Simulation summary

When NaGe5 (space group P-421m) (-2% uniaxial strain along [110]) is calculated with DFT (r2SCAN), the electronic density of states near the Fermi level (within about 0.4 eV) is 0.176 states/eV per atom and the uniaxial tensile stress (negative in compression) is -2.844 GPa.